Ru (P6₃/mmc, No. 194), pair of substitutional aluminum (replacing ruthenium) and interstitial nitrogen atoms, 96-site supercell, 1.99 Å apart, sharing 2 host neighbours, N beside 5 Ru
functional: PBEsol on rescaled r2SCAN geometries
remark: not checked against measurements; the interaction reaches far, so further shells and periodic images may matter
E_bind (> 0 attractive, < 0 repulsive): 0.397 eV

Cu (Fm-3m), Ta-F pair (Ta on Cu's site and F on Cu's site), 108-site supercell, 4.18 Å apart, on lattice sites 3.57 Å apart, sharing no host neighbours
functional: PBEsol on rescaled r2SCAN geometries
remark: the same calculation in r2SCAN missed its lab check on indium's pairs in Cu and Ag; the interaction reaches far, so further shells and periodic images may matter
E_bind (> 0 attractive, < 0 repulsive): -0.051 eV

Mo (Im3̄m, No. 229), pair of substitutional chlorine (replacing molybdenum) and interstitial hydrogen atoms, 108-site supercell, 2.20 Å apart, sharing no host neighbours, H beside 3 Mo
functional: r²SCAN
remark: not checked against measurements
E_bind (> 0 attractive, < 0 repulsive): 0.663 eV